Calculated properties

Y₃NiCu₂Al₃ (P31m), neutral Cuᵢ defect, relative to the pure elements, supercell of 27 atoms by r2SCAN+SOC (remark: doubtful: it includes the strain energy of another functional's geometry) → E_f 1.46 eV
magnesium orthosilicate (Mg₂SiO₄) (I-42d), neutral Siᵢ defect, relative to the pure elements, supercell of 56 atoms by GGA-PBEsol → E_f 5.62 eV